Pbca HfO2(011) on P3221 SiO2(10-10), fit 2
functional: r2SCAN+rVV10
shortest nearest-neighbor distance across the interface: 1.64 Å

hexagonal LaZn₅ (101̄0)/cubic CaF₂ (111) junction
functional: r2SCAN+rVV10
shortest nearest-neighbor distance across the interface: 2.49 Å
dipole potential step across the interface: 0.849 eV

orthorhombic CuTe (001)/rhombohedral B (101̄1) junction
functional: r2SCAN+rVV10
shortest nearest-neighbor distance across the interface: 2.26 Å
dipole potential step across the interface: -0.495 eV

TiSi₂ (001) (Cmcm)/hexagonal MoSe₂ (0001) junction
functional: r2SCAN+rVV10
shortest nearest-neighbor distance across the interface: 2.70 Å
dipole potential step across the interface: 0.155 eV

cubic V (110)/cubic ZnTe (110) junction
functional: r2SCAN+rVV10
shortest nearest-neighbor distance across the interface: 2.51 Å
dipole potential step across the interface: 0.839 eV

cubic Al (110)/orthorhombic LaAsTe (001) junction
functional: r2SCAN+rVV10
shortest nearest-neighbor distance across the interface: 2.58 Å
dipole potential step across the interface: 0.323 eV

P42/mnm IrO2(110) on Fm-3m CaTe(100)
functional: r2SCAN+rVV10
shortest nearest-neighbor distance across the interface: 2.33 Å
dipole potential step across the interface: 1.77 eV

tetragonal Ta₂Ni (110)/cubic C (111) junction
functional: r2SCAN+rVV10
shortest nearest-neighbor distance across the interface: 2.30 Å

cubic Cu (111)/cubic SiC₂N₄ (111) junction
functional: r2SCAN+rVV10
shortest nearest-neighbor distance across the interface: 2.00 Å

cubic Na (110)/cubic TlBr (110) junction
functional: r2SCAN+rVV10
shortest nearest-neighbor distance across the interface: 2.80 Å
dipole potential step across the interface: -0.661 eV

hexagonal MoP (101̄0)/tetragonal ZnF₂ (100) junction, lattice match 4
functional: r2SCAN+rVV10
shortest nearest-neighbor distance across the interface: 2.74 Å
dipole potential step across the interface: -1.13 eV

hexagonal Mo₂GaC (0001)/trigonal SrZn₂P₂ (0001) junction
functional: r2SCAN+rVV10
shortest nearest-neighbor distance across the interface: 2.54 Å
dipole potential step across the interface: 0.764 eV